Computed values

HSE06+D3(BJ) gives Ta₂PdS₆ (C2/m, monoclinic) (+3% (100) biaxial strain) a calculated smallest direct gap of 1.080 eV, an energy relative to the unstrained cell of 16.62 meV/atom and a mean in-plane stress, positive in tension of 4.573 GPa. As measured, Co2P (Pnma) has a formation enthalpy of -45 kcal/mol (298 K). SevenNet-l3i5 (machine-learned potential) gives Co₂P (I4/mmm, tetragonal) a formation energy of -0.53 eV per atom. HSE06 gives Rb2ZrClBr5 (I4mm) a volume of 35.3 Å³ per atom. MACE-MPA-0 (machine-learned potential) predicts that CrRh₂Ge (I4/mmm, tetragonal) has an elastic Debye temperature of 390.8 K. PBEsol gives Mg₂AgF₅ (Cmcm, orthorhombic) (+2% (001) biaxial strain) a volume of 12.8 Å³ per atom. SOGGA gives CaSn₂Se₃ (Immm, orthorhombic) a formation energy of -0.93 eV per atom. r²SCAN predicts that Nb₂MnPd₉ (P4/mmm, tetragonal) has a volume of 15.2 Å³ per atom. r²SCAN gives CrRh₂Pb (I4/mmm, tetragonal) (under biaxial strain of +2% in the (001) plane, other dimensions fixed) a net magnetic moment of 0.00 μB per atom. OFR2 gives LiPd₂ (Fd3̄m, cubic) a density of states within about 0.2 eV of the Fermi level of 0.455 states/eV per atom. MACE-MPA-0 (machine-learned potential) predicts that MnPt5Sb (P4/mmm) has a formation energy of -0.34 eV per atom. r²SCAN predicts that Na8SF6 (R-3) (on the lattice of Ag8SF6) (remark: doubtful) has a hole mass (harmonic mean over directions) of 5.990 m_e. rev-vdW-DF2 gives MoTi₂S₄Se₂ (P3̄m1, trigonal) (remark: doubtful) a density of states within about 0.2 eV of the Fermi level of 0.366 states/eV per atom. LAK gives CuCr₅Se₈ (F4̄3m, cubic) (+2.4% (001) biaxial strain) a net magnetic moment of 1.07 μB per atom. HSE06 gives LiAcFeH₆ (P3m1, trigonal) (ε_[0001] = -1%, uniaxial) a mean electron effective mass of 0.98 electron masses. WC predicts that BeZrIrAl (F-43m) has a shear modulus (Hill average) of 55.34 GPa, a Young's modulus (Hill average) of 150.1 GPa, an elastic constant C11 of 211.4 GPa, an elastic constant C12 of 155.4 GPa and an elastic constant C44 of 87.17 GPa. SevenNet-l3i5 (machine-learned potential) gives ZnHg₄Se₂Te₃ (I4̄m2, tetragonal) a volume of 32.9 Å³ per atom. HSE06 gives PtCo₂Ge₄ (R3̄m, rhombohedral) a calculated band gap of 0.00 eV. vdW-DF3-opt2 predicts that ScHfPt4Si2 (Amm2) has a formation energy of -1.09 eV per atom. r²SCAN gives TiFe4Ir (F-43m) (spins tetrahedral) a net magnetic moment of 0.00 μB per atom. r²SCAN predicts that Ca₄Ag₃Ge (R3̄m, rhombohedral) (ε_[112̄0] = +1.6%, uniaxial) has a density of states within about 0.2 eV of the Fermi level of 0.421 states/eV per atom, an energy relative to the unstrained cell of 1.130 meV/atom and a uniaxial stress, positive in tension of 1.022 GPa. LDA predicts that a sheet of CdSnSeTe (remark: doubtful: the smearing may have much effect on the result; without LO-TO splitting) has a highest zone-center phonon frequency of 182 cm⁻¹. Experiment gives Mn4N (Pm-3m) a saturation moment per atom of 0.24 μB (net moment per unit cell of Mn4N). MS-PBEl predicts that Mn4N (Pm-3m) has a net magnetic moment of 2.69 μB per atom. optB88-vdW gives LiNbOsSn (F4̄3m, cubic) a formation energy of -0.32 eV per atom. r²SCAN gives MgCu2Cl6 (C2/m) (remark: doubtful: it includes the strain energy of another functional's geometry) a formation energy of -1.18 eV per atom.